Simulation summary

Calculations on Li$_{2}$InNiF$_{8}$ (Cmmm) (at 9 GPa) with DFT (r2SCAN) (remark: doubtful) yield a hole mass (harmonic mean over directions) of 3.944 m_e.
With DFT (LDA), we obtain for α-cristobalite GeO$_{2}$ (P4$_{1}$2$_{1}$2) (-0.8% strain applied along the [110] axis) a hole mass (harmonic mean over directions) of 2.279 m_e, an energy relative to the unstrained cell of 0.103 meV/atom and a uniaxial stress, positive in tension of -0.298 GPa.
With LAK, we obtain for AgSbF$_{4}$ (P4/mmm) a hole mass (harmonic mean over directions) of 1.650 m_e and a median energy of the optical transitions of 7.726 eV.
With HSE06+D3(BJ), we obtain for C$_{6}$H$_{2}$B$_{2}$Br$_{2}$Se$_{4}$ (P$\bar{1}$) (lattice parameters set to C$_{6}$H$_{2}$B$_{2}$Cl$_{2}$Se$_{4}$ values) (remark: doubtful) a hole mass (harmonic mean over directions) of 2.749 m_e.
With hybrid DFT (HSE06), we obtain for FrCrTe2 (R-3m) (remark: doubtful) a hole mass (harmonic mean over directions) of 0.380 m_e.
Calculations on Mg$_{2}$Al$_{2}$Se$_{3}$Te$_{2}$ (P$\bar{3}$m1) with MGGAC yield a hole mass (harmonic mean over directions) of 0.883 m_e.
Calculations on Hg$_{3}$STe$_{2}$ (C2) (48% unlike-species pairs, C2 ordering) with DFT (r2SCAN) (remark: doubtful) yield a hole mass (harmonic mean over directions) of 0.572 m_e.
With TM, we obtain for HfTiSnS6 (R-3) (ordered R-3 structure with 100% unlike-atom pairs) a hole mass (harmonic mean over directions) of 0.839 m_e.
With DFT (PBEsol), we obtain for Cu$_{2}$CdSiS$_{2}$Se$_{2}$ (C2) a hole mass (harmonic mean over directions) of 0.331 m_e, a shear modulus (Hill average) of 28.10 GPa, a Young's modulus (Hill average) of 75.18 GPa, a Poisson's ratio (Hill average) of 0.338 and a longitudinal speed of sound in a polycrystal of 4.776 km/s.
With DFT (r2SCAN), we obtain for Mg$_{2}$CdZnO$_{4}$ (P3m1) (ε$_{biax}$ = -1.2% in the (0001) plane) a hole mass (harmonic mean over directions) of 1.127 m_e, an energy relative to the unstrained cell of 1.962 meV/atom and a mean in-plane stress, positive in tension of -2.087 GPa.
Calculations on InAlO$_{3}$ (R3c) (ε$_{biax}$ = -1.5% in the (0001) plane) with SCAN yield a hole mass (harmonic mean over directions) of 2.148 m_e, an energy relative to the unstrained cell of 8.394 meV/atom and a mean in-plane stress, positive in tension of -8.108 GPa.
Calculations on C$_{6}$BrCl$_{2}$N$_{3}$O$_{6}$ (C2) (at 1.5 GPa) with rVV10 (remark: doubtful) yield a hole mass (harmonic mean over directions) of 2.253 m_e.
Calculations on Na$_{3}$Ba$_{3}$Sb$_{2}$Bi (P$\bar{6}$2m) ([11$\bar{2}$0], [0001] shear strain component = +1.2%) with DFT (r2SCAN) yield a hole mass (harmonic mean over directions) of 0.283 m_e, an energy relative to the unstrained cell of 0.385 meV/atom and a shear stress of 0.283 GPa.
Calculations on C$_{24}$H$_{28}$N$_{2}$O$_{4}$ (C2/c) (at 3 GPa) with r2SCAN+rVV10 yield a hole mass (harmonic mean over directions) of 1.968 m_e.
With DFT (r2SCAN), we obtain for Ca2Cu2ZnO2S2 (I4/mmm) (+1.5% biaxial strain in the (100) plane) a hole mass (harmonic mean over directions) of 0.710 m_e, an energy relative to the unstrained cell of 3.062 meV/atom and a mean in-plane stress, positive in tension of 2.330 GPa.
With TASK, we obtain for Sc$_{2}$Al$_{2}$B$_{3}$N$_{7}$ (Imm2) a hole mass (harmonic mean over directions) of 1.449 m_e.